{"compound": "amorphous oxide with a metal composition of In:Ga:Zn = 1:3:2", "system": "O atom (bonded to 2 In and 1 Ga at 1.85 to 2.22 Å), quenched, defect-free, sample ID 1", "method": "HSE06 on r2SCAN geometries", "remark": "such values missed their lab check; a learned potential made the glass", "¹⁷O quadrupolar coupling constant C_Q [MHz]": 5.48}
{"compound": "In₂O₃ with an amorphous structure", "system": "O atom (bonded to 3 In; 3.27 Å from the defect) at an O vacancy (charge 0; the missing O was bonded to 4 In; nearest metals In at 1.8 Å, In at 2.2 Å, In at 2.9 Å, In at 3.0 Å and In at 3.1 Å)", "method": "DFT-r2SCAN", "remark": "such values missed their lab check; a learned potential made the glass; it may ionize in a larger cell; includes a lasting rearrangement of the glass", "¹⁷O quadrupolar coupling constant C_Q [MHz]": 5.43, "EFG tensor asymmetry": 0.65}
{"compound": "fcc Al Σ3(112)[11̄0] symmetric tilt GB with Mg solute", "system": "with 1.28 solute atoms per square nanometre", "method": "RPBE", "remark": "the same calculation in r2SCAN missed its lab check", "ΔE_seg of the lowest-energy segregation site vs. the most stable bulk Al site (negative = favourable) [eV]": -0.21}
{"compound": "monoclinic Ga₂O₃", "system": "defect pair of a Ga-site vacancy and the H interstitial, net charge -1, electron spin 1/2, host Ga site with 4 bonds to O averaging 1.84 Å, symmetry close to Cs", "method": "r2SCAN on HSE06 geometries", "spin population summed over all Ga atoms [electrons]": -0.02, "spin population summed over all H atoms [electrons]": 0.00, "spin population summed over all O atoms [electrons]": 1.02}
{"compound": "subsurface interstitial O under the Ir(111) surface", "system": "1.7 O atoms/nm², most stable site 2.15 to 4.3 Å deep", "method": "rev-vdW-DF2", "frozen-host frequency of the lowest-lying of the three vibrational modes of the oxygen atom [1/cm]": 624, "wavenumber ν̃ of the second highest of three localised oxygen vibrations in a static lattice [1/cm]": 626, "O local vibrational mode (LVM) frequency, highest of three, host frozen [1/cm]": 647}
{"compound": "CH₂CHCH* + O* → CH₂CHC* + OH* on Rh(111)", "method": "harmonic transition-state theory on optB88-vdW//rev-vdW-DF2", "remark": "the same calculation in rev-vdW-DF2 missed its lab check on barriers", "log₁₀(k1/s⁻¹), forward step, per site with θ = 1 for each adsorbed reactant, T = 200 °C": 0.5, "log₁₀(k1/s⁻¹), forward step, per site with θ = 1 for each adsorbed reactant, T = 300 °C": 2.7, "log₁₀(k1/s⁻¹), forward step, per site with θ = 1 for each adsorbed reactant, T = 400 °C": 4.3, "lg(k_rev/s⁻¹) at 300 °C, site-normalised, unit coverages": 3.3}
{"compound": "pseudomorphic Mo on clean ZrN(100)", "system": "2-ML overlayer", "method": "r2SCAN+rVV10", "electronic work function (EWF) [eV]": 3.97, "d_min(first layer–N_sub) [Å]": 2.15, "Bader partial charge per atom in the first layer [e]": 0.03, "absolute value of the Hirshfeld-projected spin moment per atom, top layer [μB]": 0.64, "d-band centre of the outermost atomic layer, referenced to the Fermi energy [eV]": -0.01}
{"compound": "isolated Mo atom on substrate-free 1T-PtS₂ single layer with a cross-layer S vacancy pair on nearest-neighbour top and bottom sites", "method": "r2SCAN+rVV10", "remark": "not checked against measurements; the empty opening is metastable; a trap on the path costs more to leave; assumes that the spin changes freely; leaving the opening costs more", "cross-layer diffusion barrier starting at the landing site [eV]": 1.09}